Simulation summary

When the Nb-Zn-Al compound Nb12ZnAl3 (Pmmm, No. 47) is calculated with r2SCAN, the ρλ along the worst axis is 11.3 ×10⁻¹⁶ Ω m². When La2RhGe2 (C2/m) is calculated with r2SCAN, the ρλ along the worst axis is 45.8 ×10⁻¹⁶ Ω m². We ran r2SCAN on the Sr-Ag-Zn compound Sr3Ag4Zn4 (Immm, No. 71) and found that its ρλ along the worst axis is 18.4 ×10⁻¹⁶ Ω m². We ran r2SCAN on the V-Co compound VCo5 (Cmmm, No. 65) and found that its ρλ along the worst axis is 10.3 ×10⁻¹⁶ Ω m² and its transport spin polarization P_t is -25 %. When the Ba-Au-In-Ga compound Ba2Au6InGa (C2/m, No. 12) is calculated with r2SCAN, the ρλ along the worst axis is 34.4 ×10⁻¹⁶ Ω m². When Ca2CuNiN2 (Pmmm) is calculated with r2SCAN, the ρλ along the worst axis is 975 ×10⁻¹⁶ Ω m². We ran r2SCAN on the Ba-Ni-Al compound Ba3Ni2Al2 (Pbcm, No. 57) and found that its ρλ along the worst axis is 49.5 ×10⁻¹⁶ Ω m². When the yttrium platinum silicide YPt7Si2 (I4/mmm, No. 139) is calculated with r2SCAN, the ρλ along the worst axis is 23.4 ×10⁻¹⁶ Ω m². When the hafnium palladium phosphide Hf2PdP2 (P63/mmc, No. 194) is calculated with r2SCAN, the ρλ along the worst axis is 44.1 ×10⁻¹⁶ Ω m². We ran r2SCAN on the barium lanthanum silver silicide BaLaAgSi3 (Fmmm, No. 69) and found that its ρλ along the worst axis is 44.3 ×10⁻¹⁶ Ω m². When SrIr4B4 (P42/n) is calculated with r2SCAN, the ρλ along the worst axis is 38.3 ×10⁻¹⁶ Ω m². We ran r2SCAN on CoCuZnGa (P4mm) and found that its ρλ along the worst axis is 14.3 ×10⁻¹⁶ Ω m².